Simulation summary

| formula | case | method | remark | stable charge state across the GaN band gap [e] |
|---|---|---|---|---|
| V_O + H near the SiO₂/GaN(1-100) interface | 0.7 Å into the amorphous SiO2 from interface 1 | TASK | one site in one model; shallow levels aren't counted | 1 |